Crystal, Case, Theory, Remark, Core-level Hf 4f7/2 binding-energy shift (relative to Hf bonded to 4 O in gaseous Hf(OMe)4) [eV]
amorphous HfO2 with 6.7 OH per nm², "Hf atom (bonded to 4 O, and to 3 O of the surface) of intact adsorbed Hf(OMe)4, coverage 0.84 per nm²", HSE06 ΔSCF on r2SCAN+rVV10 geometries, "not checked against measurements; one small patch, and a learned potential made the glass; less sure for a transition metal in a compound", -0.23